Computed values

pristine TiN(100), pentakis(dimethylamido)tantalum adsorbed, supercell area of 1.16 nm² by rev-vdW-DF2//r2SCAN+rVV10 (remark: not checked against measurements; crowded by its periodic images) → ΔE_ads for the molecularly adsorbed state (negative = stable) -1.46 eV
free-standing Hf0.5Zr0.5O2 slab (parent phase: polar orthorhombic Pca21, orientation: (001), cation layers: 2), polar axis c, Hf and Zr in alternate planes, 1×2 cell, with 1 × (O²⁻ added on the positive face and O²⁻ taken off on the negative face) per 53 Å² cell, faces named by its polarization as cut by one-shot HSE06 on r2SCAN+rVV10 orbitals and geometries (remark: not checked against measurements) → energy of the parent bulk crystal relative to the bulk monoclinic (P21/c) phase 66.7 meV per cation